Simulation summary

hybrid DFT (HSE06) gives Ca on Hf's site next to N on O's site in monoclinic HfO2 [P21/c] (remark: the host may rearrange around Ca_Hf(0); the host may rearrange around N_O(+3)) an E_bind for (Ca_Hf–N_O)^••• formed from Ca_Hf^× + N_O^••• (positive means attraction) of 2.47 eV. DFT (r2SCAN) predicts that the Ge–vacancy complex (Ge_Zr–V_Zr) in monoclinic zirconia (remark: the host may rearrange around Ge_Zr–v_Zr(0); the host may rearrange around v_Zr(0); v_Zr can rearrange into a lower defect) has an E_bind for (Ge_Zr–V_Zr)^× formed from Ge_Zr^× + V_Zr^× (positive means attraction) of 0.68 eV.